DFT results

When Sn2GeSiO8 (space group Pmmm) is calculated with PBE, the hole conductivity effective mass (directional harmonic mean) is 1.653 mₑ.

We ran PBEsol on BiFeO3 (space group R3c) (-1% biaxial strain in the (0001) plane) (remark: not the ground state) and found that its out-of-plane strain normal to (0001) is 1.007 %.

When Cr2AlNbS6 (space group R3) is calculated with PBE (remark: doubtful: it includes the strain energy of another functional's geometry), the heat of formation is -0.79 eV atom⁻¹.

When ordered Ge1.5Si1.5N4 (space group Cc) (at 10 GPa) is calculated with PBE, the calculated band gap is 3.71 eV.

When A15 Nb3Ge (space group Pm-3n) is calculated with r²SCAN, the DOS near E_F (about ±0.2 eV) is 1.292 states/eV per atom.

When ordered MoS0.25SeTe0.75 (space group P3m1) is calculated with PBE+D3(BJ), the C44 is 23.28 GPa and the VRH Poisson's ratio is 0.198.

We ran LDA on La2LuAlO6 (space group C2/m) (-0.8% uniaxial strain along [001]) and found that its V/N is 12.3 A^3/atom.

We ran rev-vdW-DF2 on Pd4Au3Ag2Sn3 (space group P-3m1) (+2.4% biaxial strain in the (11-20) plane, other dimensions held) and found that its DOS near E_F (about ±0.4 eV) is 0.420 states/eV per atom.